Computed values

When an O atom (neighbours Ga at 1.87 Å (which has 5 O), Zn at 1.91 Å (5 O), In at 2.15 Å (4 O); 2.62 Å from the defect) at an O vacancy holding one H (charge 0; as H on metal; the missing O was bonded to 2 In and 1 Ga; nearest metals Ga at 2.0 Å, In at 2.1 Å, In at 2.2 Å, In at 3.2 Å and Zn at 3.3 Å) in amorphous InGaZnO_x (In/Ga/Zn molar ratio 1/2/1) is calculated with DFT-r2SCAN (remark: not checked against measurements; a learned potential made the glass; it may ionize in a larger cell; this form is never the stable one in HSE06), the oxygen-17 isotropic hyperfine coupling (HFC) is -24.3 MHz, the ¹⁷O hyperfine tensor eigenvalue closest to zero is -19.4 MHz, the ¹⁷O hyperfine tensor eigenvalue of second-largest magnitude is -19.7 MHz and the largest-magnitude ¹⁷O A-tensor principal component is -33.9 MHz.